According to r2SCAN+rVV10, 2H-WTe2 (biaxial ε∥ = +2.4%, (0001) plane) has a strain energy of 14.24 meV atom⁻¹ and a half-trace of the in-plane stress tensor (compression negative) of 3.583 GPa. At the r2SCAN+D3(BJ) level, Mg2GaPN4 in Pmn2_1 ((001) plane strained biaxially by +1.6%, remaining dimensions unchanged) shows a strain energy of 7.190 meV atom⁻¹ and a half-trace of the in-plane stress tensor (compression negative) of 6.387 GPa. At the PBEsol+D3(BJ) level, InAl2NAs2 in P3m1 ((0001) plane strained biaxially by +3%, remaining dimensions unchanged) shows a strain energy of 21.16 meV atom⁻¹ and a half-trace of the in-plane stress tensor (compression negative) of 5.424 GPa. According to PBEsol, SrCO3 in R3m (-1.5% biaxial strain in the (11-20) plane) has a strain energy of 2.360 meV atom⁻¹ and a half-trace of the in-plane stress tensor (compression negative) of -1.826 GPa.